DFT results

* Ta2N (tantalum nitride) [P-31m, No. 162], substitutional Co impurity at the Ta site (CoTa), chemical potentials bounded by the elemental phases or spontaneous vacancy formation, competing compounds not considered: RPBE on r2SCAN geometries (remark: not checked against measurements) solution energy (Ta-rich, Co from bulk Co) 2.20 eV, solution energy (N-rich, Co from bulk Co) 1.02 eV
* TiAlN2 [I41/amd], Ru on N's site, an ordered alloy: optB86b-vdW on r2SCAN geometries (remark: not checked against measurements) solution energy (against bulk Ru and N2) 9.03 eV
* excess Bi atom in non-crystalline W2N, inserted into the largest voids, then relaxed, average over sites: PBEsol on r2SCAN geometries (remark: not checked against measurements; a learned potential made the glass) solution energy (against bulk Bi) 1.53 eV
* intermetallic NiAl [Pm-3m, No. 221], bound O–vacancy pair, with the vacancy on the Al site,, O coordinated by 4 Al and 1 Ni, one Ni displaced from its site onto the Al sublattice, vacancy formation energy included, O referenced to O2 gas and removed Al to elemental Al: PBEsol on rescaled r2SCAN geometries (remark: not checked against measurements) solution energy (without zero-point energy) 0.09 eV, solution energy (with zero-point energy from r2SCAN) 0.11 eV
* amorphous SiO2 network averaging 1/6 OH group per Si atom (model stoichiometry Si36O75H6), one Kr atom, most favorable site in one cell, center to nearest glass atom 3.48 Å before insertion, shortest contact after insertion 3.50 Å for Kr–O: PBE0-D3(BJ) on r2SCAN+rVV10 geometries (remark: not checked against measurements; the glass is a bond-switching model) solution energy (from the free gas, negative if bound) -0.36 eV
* H-free amorphous silicon oxycarbide with 9 at.% C (Si42C10O64 model), one triplet O2 molecule, site of lowest insertion energy in one supercell, nearest atom of the unperturbed glass 3.04 Å from its center, tightest contact O–O 3.07 Å: r2SCAN on r2SCAN+rVV10 geometries (remark: not checked against measurements; the glass is a bond-switching model; the search can miss sites where the gas takes an electron or reacts) solution energy (from the free gas, negative if bound) -0.10 eV
* excess Cd atom in non-crystalline InGaZnO4, defect charge +2, EF at mid-gap, mean over cells (lowest-energy site in each): PBEsol on r2SCAN geometries (remark: not checked against measurements; a learned potential made the glass; the glass settled further in some cells) solution energy (against bulk Cd) -1.96 eV, solution energy (against a free Cd atom) -3.16 eV
* Si2N2O glass, one triplet O2 molecule, site of lowest insertion energy in one supercell, nearest atom of the unperturbed glass 3.23 Å from its center, tightest contact O–O 3.07 Å: r2SCAN on r2SCAN+rVV10 geometries (remark: not checked against measurements; a learned potential made the glass; the search can miss sites where the gas takes an electron or reacts) solution energy (from the free gas, negative if bound) -0.11 eV
* TaC (tantalum carbide) [Fm-3m, No. 225], bound O–vacancy pair, with the vacancy on the Ta site,, O-Ta coordination number 5, off-lattice host C, incl. vacancy formation, μ_O from H2O with H2 as product, μ_Ta from the pure element: PBEsol on rescaled r2SCAN geometries (remark: not checked against measurements) solution energy (without zero-point energy) 5.32 eV, solution energy (with zero-point energy from r2SCAN) 5.09 eV
* excess Ag atom in non-crystalline Ta50N32O18, inserted into the largest voids, then relaxed, average over sites: r2SCAN meta-GGA (remark: not checked against measurements; a learned potential made the glass; the glass settled further at some sites) solution energy (against bulk Ag) 1.93 eV
* Nb [Im-3m], Ru on Nb's site: r2SCAN meta-GGA (remark: not checked against measurements) solution energy (against bulk Ru) -1.10 eV
* excess Y atom in non-crystalline InGaZnO4, defect charge +3, EF at mid-gap, mean over cells (lowest-energy site in each): r2SCAN+rVV10 on r2SCAN geometries (remark: not checked against measurements; a learned potential made the glass) solution energy (against bulk Y) -8.64 eV, solution energy (against a free Y atom) -12.97 eV